DFT results

According to HSE, SrO2 (space group C2/c) has a minimum pair distance r_min around Sr sites of 2.542 Å.